Within HSEsol, the (11-20) surface of RbPb2AsBr2 [P-6m2] (d_slab = 6.4 Å) is found to have a calculated band gap of 1.07 eV. potassium lutetium tetrafluoride [R-3m] was studied in DFT-PBEsol, where its shear modulus (Hill average) equals 30.66 GPa, its Young's modulus (Hill average) equals 78.16 GPa, its elastic constant C11 equals 112.8 GPa, its elastic constant C12 equals 52.04 GPa, its elastic constant C13 equals 31.26 GPa and its elastic constant C33 equals 79.85 GPa.